{"formula": "single copper adatom on copper (100) with gold on a quarter of the top-layer lattice sites", "xc": "transition-state theory on RPBE with r²SCAN+rVV10's prefactor", "remark": "not checked against measurements; the added element's arrangement is assumed", "single-path hopping rate in the most favorable direction at 25 °C [s⁻¹]": 5500, "single-path hopping rate in the most favorable direction at 100 °C [s⁻¹]": 330000, "single-path hopping rate in the most favorable direction at 250 °C [s⁻¹]": 3.4e+07, "single-path hopping rate in the most favorable direction at 400 °C [s⁻¹]": 4.5e+08}
{"formula": "single Co adatom on the Co/Ru(0001) surface alloy with 25% Co in the top layer", "xc": "transition-state theory on RPBE with PBEsol's prefactor", "remark": "not checked against measurements; the added element's arrangement is assumed", "single-path hopping rate in the most favorable direction at 25 °C [s⁻¹]": 1.7e+07, "single-path hopping rate in the most favorable direction at 100 °C [s⁻¹]": 1.9e+08, "single-path hopping rate in the most favorable direction at 250 °C [s⁻¹]": 3.1e+09, "single-path hopping rate in the most favorable direction at 400 °C [s⁻¹]": 1.4e+10}